| crystal | space group | functional | energy of formation [eV per atom] |
|---|---|---|---|
| Co₂PuI₈ | P-1 | r2SCAN+U+rVV10 | -0.59 |